Na2LaBiS4 [C2] by r²SCAN+rVV10 → magnetic moment 0.0 μB/atom